Calculations on the reaction SiMe3(NMe2) → SiC4H12N* + CH3* (SiMe3(NMe2) = (dimethylamino)trimethylsilane) on bare amorphous Al2O3 (1.11 nm² cell, gas at 10 Pa) with transition-state theory on ωB97M-V//r2SCAN+rVV10 (remark: r2SCAN+rVV10 missed its lab check on sticking probabilities; one patch of a glass that a learned potential made; with estimated vibrations) yield a log10 of the net rate per site in s⁻¹, ignoring competing reactions (150 °C) of 0.8, a log10 of the net rate per site in s⁻¹, ignoring competing reactions (250 °C) of 2.9, a log10 of the net rate per site in s⁻¹, ignoring competing reactions (350 °C) of 3.9 and a log10 of the net rate per site in s⁻¹, ignoring competing reactions (450 °C) of 3.3. Calculations on an N atom (in a molecule with no bond to the surface; bonded to 2 C and Mo; one of 4 alike) of intact adsorbed Mo(NMe2)4 on amorphous SiO2 with 4.1 OH per nm² (coverage 0.69 per nm²) with r2SCAN ΔSCF on r2SCAN+rVV10 geometries (remark: its lab check passed, but had no case like this; one small patch, and a learned potential made the glass; the surface is metastable, as it has a lower form; at best metastable, as a reacted form is lower) yield a core-level N 1s binding energy (from the vacuum level of the adsorbate-free surface, calibrated to one measured line) of 403.65 eV. With rev-vdW-DF2, we obtain for TaBr3 adsorbed on Al-terminated Al3Ta(110) a zero-point energy change on adsorption of 0.02 eV, a net Bader charge on the adsorbate of -1.19 e, a work function change on adsorption (one adsorbate per 1.4 nm²) of 0.52 eV and a highest harmonic wavenumber of the adsorbate of 207 cm-1. Calculations on rhombohedral BaTiO3 (space group R3m) with DFT (PBEsol) (remark: the same calculation in r2SCAN+rVV10 missed its lab check; the cell is polar, so this may be a frozen ferroelectric's response) yield a static dielectric constant (at 0 K) of 55.9. Calculations on a single Mo adatom on two layers of pseudomorphic Rh on Ru(0001) with transition-state theory on r2SCAN+rVV10 with PBEsol's prefactor (remark: not checked against measurements; the slab's magnetism may be an artefact; the added element's arrangement is assumed) yield a rate per path of hopping in the easiest direction (25 °C) of 11000 s⁻¹, a rate per path of hopping in the easiest direction (100 °C) of 560000 s⁻¹, a rate per path of hopping in the easiest direction (250 °C) of 5.1e+07 s⁻¹ and a rate per path of hopping in the easiest direction (400 °C) of 6.2e+08 s⁻¹. With ωB97M(2)//PBE0-D3(BJ), we obtain for the gas-phase reaction Zr(NEt2)4 → Zr(NHEt)(NEt2)3 + C2H4 (remark: not checked against measurements) a reaction enthalpy at 298 K of 75.6 kJ/mol. Calculations on the gas-phase ligand exchange Mo(CH2CHCH2)Cp(CO)2 + AlCl3 → Mo(CH2CHCH2)Cl(CO)2 + AlCpCl2 with transition-state theory with Eckart tunneling on PW6B95-D3(BJ)//ωB97X-D3(BJ) (remark: not checked against measurements; in ωB97M-V at 300 °C it's limited by the products' separation, so only an upper bound) yield a log10 of the rate constant in cm³ molecule⁻¹ s⁻¹ (100 °C, high-pressure limit) of -29.7, a log10 of the rate constant in cm³ molecule⁻¹ s⁻¹ (200 °C, high-pressure limit) of -25.0, a log10 of the rate constant in cm³ molecule⁻¹ s⁻¹ (300 °C, high-pressure limit) of -21.9 and a log10 of the rate constant in cm³ molecule⁻¹ s⁻¹ (400 °C, high-pressure limit) of -19.8. Calculations on O vacancy in monoclinic HfO2(010) stack with TiN(001) electrodes and 3.7 extra O per nm² (site in the monoclinic-phase HfO2 film with 3 Hf bonds, 4.7 Å from the electrode's outermost plane at interface 1, 9.4×10¹³ cm⁻²) with HSE06 hybrid DFT (remark: one site in one model) yield a number of Bader electrons that the electrode gains from the defect of 1.13 and a shortest distance across the vacancy, Hf-Hf of 3.53 Å. Calculations on Ni adsorbed on free-standing single-layer InSe with HSE06 hybrid DFT (remark: the defect holds the carrier little better than the perfect sheet does; such values missed their lab check) yield a transition level above valence band (+2/+1) of -0.58 eV, a transition level below conduction band (+2/+1) of 2.85 eV and a transition level relative to the vacuum level (+2/+1) of -7.02 eV. Calculations on an O vacancy in amorphous In-Ga-Zn oxide (In:Ga:Zn = 3:2:1) (mean over samples, Fermi level at the conduction band minimum, against ½O2) with DD-PBE0 (remark: a learned potential made the glass; not checked against measurements) yield a formation energy at the most stable site (charge +2) of 2.68 eV and a formation energy at the most stable site (charge 0) of 2.35 eV. Calculations on interstitial B at the Frank partial of interstitial type in Si (space group Fd-3m) (Burgers vector 1/3⟨111⟩, line along ⟨110⟩, fault plane (111), core structure: 5/7 ring, with every atom fourfold, one defect per 15.4 Å of line) with dielectric-dependent r2SCAN hybrid on r2SCAN geometries (remark: the same calculation in r2SCAN missed its lab check) yield a binding energy to the dislocation (positive if they attract, Fermi level at mid-gap, charge -1 at the core and +1 in the bulk) of 2.32 eV. Calculations on GaN (wurtzite), Sc content 50% of cation sites ((0001) film, +1% biaxial strain, one Ga24Sc24N48 SQS, single-domain) with r2SCAN meta-GGA (remark: not checked against measurements) yield an elastic constant C11 of 259 GPa, an elastic constant C12 of 143 GPa, an elastic constant C13 of 125 GPa, an elastic constant C33 of 136 GPa and an elastic constant C44 of 89 GPa. With PBE0-D3(BJ)/SMD//B3LYP-D4 with no outer waters, we obtain for the aqueous conversion of [TiO(H3SiO4)2(H2O)3] (distorted octahedral, singlet, ligand bound by 2 O, protonated at O ×6) to [Ti(H3SiO4)2(OH)2] (tetrahedral, singlet, ligand bound by 2 O, protonated at O ×6) (balanced by liquid water; ligand, in any protonation state: silicate) (remark: not checked against measurements) a standard Gibbs energy change at 25 °C of -27.8 kJ/mol. Calculations on a Zn atom (neighbours O at 1.96, 1.96, 1.98 and 2.08 Å; nearest metal In at 2.88 Å; 2.36 Å from the defect) at interstitial H (charge +1; as a hydroxyl; nearest metals Zn at 2.3 Å, Zn at 2.4 Å, In at 2.6 Å, In at 2.6 Å and In at 2.8 Å) in amorphous In-Ga-Zn oxide (In:Ga:Zn = 3:1:2) with r2SCAN meta-GGA (remark: such values missed their lab check; a learned potential made the glass) yield a quadrupole coupling C_Q of ⁶⁷Zn of -19.9 MHz and a field-gradient asymmetry η of 0.69. With LAK on r2SCAN geometries, we obtain for an O atom (bonded to 1 In and 3 Zn; 3.18 Å from the defect) at an O vacancy (charge +2; the missing O was bonded to 2 In and 2 Zn; nearest metals Zn at 1.9 Å, In at 2.2 Å, In at 2.3 Å, Zn at 2.6 Å and Ga at 3.2 Å) in amorphous In-Ga-Zn oxide (In:Ga:Zn = 5:1:6) (remark: such values missed their lab check; a learned potential made the glass; the sign means little, as η is near 1) a quadrupole coupling C_Q of ¹⁷O of 2.79 MHz. With r2SCAN with HSE06 band edges, we obtain for manganese on the gallium site (MnGa) in GaN (remark: this method missed its lab check on levels) a zero phonon line (electron capture at charge +1) of 1.85 eV, a relaxation energy (electron capture at charge +1) of 0.65 eV, a mean phonon energy (electron capture at charge +1) of 77 meV, a lower bound on the Huang Rhys factor (electron capture at charge +1) of 8.5, a classical barrier to nonradiative capture (electron capture at charge +1) of 0.55 eV and an emission width at 300 K (electron capture at charge +1) of 0.56 eV. With r2SCAN-D4/SMD//B3LYP-D4, we obtain for the aqueous cleavage of the Si-O bond of Si(CH2NH2)(OH)2-OSiH3 (a cluster model of a low-k film or a silane's monolayer) by HF with H3O⁺ (3 further explicit waters, etchant at 1 mol/L, its parts already together, associative path) (remark: this method missed its lab check) a Gibbs energy barrier at 25 °C (largest rise from the reactants or any minimum reached first) of 25.3 kJ/mol and a log10 of the Eyring rate per bond in s⁻¹ (25 °C, 1 mol/L of preassociated etchant) of 8.4. With ωB97X-D3(BJ), we obtain for the gas-phase protolysis Si(CH3)3(N(CH3)2) + HI → SiI(CH3)3 + HN(CH3)2 a reaction entropy at 298 K and 1 bar of 14.1 J/(mol K) and a zero-point contribution to the reaction enthalpy of 15.2 kJ/mol. Calculations on the process H2CS(g) + e⁻ → CH2(g) + S⁺(g) + 2e⁻ with CCSD(T)//ωB97X-D3(BJ) (remark: not checked against measurements) yield a thermochemical threshold energy at 0 K of 15.80 eV. With r2SCAN+rVV10, we obtain for polar orthorhombic (Pca21) ZrO2 with Ce on 3.12% of the cation sites (stress-free, one quasi-random Zr31CeO64 cell, uniform polarization reversal through the tetragonal structure) a volume per cation site (at the transition state) of 34.19 Å³ and a theoretical band gap (at the transition state) of 2.62 eV. Calculations on an F atom (bonded to Si of the surface) of reacted SiF4 (split into F3Si (on N) and F (on Si)) on amorphous Si3N4 bearing 4.3 NH2 groups and 4.3 NH groups per square nanometer (surface coverage 0.86 nm⁻²) with r2SCAN on r2SCAN+rVV10 geometries (remark: one small patch, and a learned potential made the glass; the surface is metastable, as it has a lower form; other products may be lower) yield a Bader charge of F (ground state) of -0.87 e, a Bader charge of F (with the core hole, counting its charge) of -0.05 e and an adsorbate's gain of Bader electrons with the core hole (which overstates the charge transfer) of 0.14. With PBEsol on r2SCAN geometries, we obtain for vacancy-mediated migration of sodium in cubic TiN (space group Fm-3m) (substitutional on the Ti site, paired with V_Ti) (remark: not checked against measurements; activation energies built on it missed their lab check) a migration barrier (in all three dimensions) of 3.92 eV and a top of the highest hop in which the guest moves (above the lowest guest-vacancy pair) of 2.57 eV. With r2SCAN+rVV10, we obtain for an anatase TiO2 supercell of 8 formula units with 2 Sc and 1 Mo substituting for Ti (most stable arrangement identified, cell fully relaxed at 0 GPa) (remark: this method missed its lab check; these methods wrongly put other TiO2 phases below rutile) an energy relative to the rutile phase of 27.5 meV per formula unit. With scalar-relativistic r2SCAN, we obtain for a neutral Pt atom interacting with a neutral Bi atom in vacuum (spin-polarized (unrestricted), lowest state found) a net number of unpaired spins (1 Å apart) of 1, a net number of unpaired spins (1.1 Å apart) of 1, a net number of unpaired spins (1.2 Å apart) of 1, a net number of unpaired spins (1.3 Å apart) of 3, a net number of unpaired spins (1.4 Å apart) of 3 and a net number of unpaired spins (1.5 Å apart) of 1. With r2SCAN meta-GGA, we obtain for antimony on the gallium site (SbGa) in GaP a Bader charge of the Sb atom (defect charge +2) of 0.87 e, a Bader charge of the Sb atom (defect charge +1) of 0.80 e, a Bader charge of the Sb atom (defect charge 0) of 0.75 e and a Bader charge of the Sb atom (defect charge -1) of 0.53 e. Calculations on the surface reaction cyclo[CH2CH2CH2CH2CH2CH2]* → cyclo[CH2CH2CH2CH2CH2CH]* + H* on a C54-TiSi2(111) surface terminated by Si with harmonic transition-state theory on optB88-vdW//rev-vdW-DF2 (remark: the same calculation in rev-vdW-DF2 missed its lab check on barriers) yield a log10 of the forward rate constant in s⁻¹ (200 °C) of -3.2, a log10 of the forward rate constant in s⁻¹ (300 °C) of -0.6, a log10 of the forward rate constant in s⁻¹ (400 °C) of 1.3, a log10 of the backward rate constant in s⁻¹ (300 °C, per site at unit coverages) of 1.4 and a log10 of the reaction probability per collision from the gas (300 °C) of -11.3. With ωB97X-D3(BJ), we obtain for an intermediate of the gas-phase ligand exchange Ni(CH2CHCH2)Cp + AlCl3 → Ni(CH2CHCH2)Cl + AlCpCl2 (singlet spin state, old bonds retained alongside the new) (remark: spin-contaminated) an entropy at 298 K and 1 bar relative to the separated reactants of -174.2 J/(mol K) and a total Hirshfeld charge on the first reactant's atoms of 0.21 e. Calculations on hexagonal SrZn5 (space group P6/mmm) (r2SCAN lattice parameters and atomic positions) with LAK + Boltzmann transport with a constant mean free path (remark: the same calculation in r2SCAN missed its lab check) yield an apparent carrier density from the size of the mean Hall coefficient at 295 K of 4.70 ×10²² cm⁻³ and a Hall mobility at 295 K per nm of mean free path of 1.06 cm²/(V s). Calculations on hydrolysis of the Si–Ge bond in the SiGe cluster model Si(GeH3)2(OH)-GeH3 by H2O in aqueous solution (associative reaction in pure water with 3 more waters included explicitly) with PBE0-D3(BJ)/SMD//B3LYP-D4 (remark: this method missed its lab check) yield a Gibbs energy of the product complex relative to the separated reactants (25 °C) of -44.1 kJ/mol. With r2SCAN+rVV10, we obtain for the antipolar Pbca phase of Hf0.5Zr0.5O2 with Lu and Ta substituted on 6.25% and 6.25% of the cation sites, respectively (zero stress, one Hf14Zr14Lu2Ta2O64 special quasirandom structure (SQS)) a mean Bader charge of Lu of 2.22 e, a mean Bader charge of Hf of 2.73 e, a mean Bader charge of Zr of 2.69 e, a mean Bader charge of Ta of 3.04 e and a mean Bader charge of O of -1.35 e. Calculations on a Ga atom (bonded to 5 O; 2.93 Å from the defect) at interstitial H (charge +1; as a hydroxyl; nearest metals Zn at 2.4 Å, Zn at 2.4 Å, In at 2.5 Å, Ga at 2.6 Å and Ga at 2.9 Å) in amorphous phase of InGaZnO4 (3 K/ps quench) with r2SCAN meta-GGA (remark: not checked against measurements; a learned potential made the glass; includes a lasting rearrangement of the glass; without the cell's charged background, about 0.2 eV higher per unit of positive charge; with the core hole its sign may differ) yield an initial-state Ga 1s binding-energy shift (relative to its element's mean in the defect-free film) of 0.04 eV and an initial-state Ga 1s binding-energy shift (relative to the same atom without the defect) of 0.04 eV. Calculations on H out-diffusion at the Ir(111) surface (hydrogen overlayer of 15.5 atoms/nm² (9 per cell), most loosely bound atom migrating from its most stable interstitial site in the top 2.15 Å to its most stable adsorption site, others left adsorbed) with rev-vdW-DF2 (remark: not checked against measurements; a lower route may have been missed; rough, as the saddle is mainly a motion of other atoms) yield a zero-point correction to the barrier of -0.04 eV and a rate prefactor (300 °C) of 9.9e+12 s⁻¹.